{"compound": "diamond cubic Si", "space_group": "Fd-3m", "system": "Au on Si's site next to C on Si's site, charge -1, spin 1, about C3v symmetry, nucleus: Si with 4 Si at 2.36 to 2.37 Å, 5.97 Å from the atom with the most spin, mean of 6 alike", "method": "r²SCAN on HSE06 geometries", "remark": "the isotropic part lacks core polarization", "isotropic hyperfine constant a(²⁹Si) [MHz]": -16.6, "²⁹Si dipolar hyperfine coupling T (A∥ = a_iso + 2T) [MHz]": -2.23}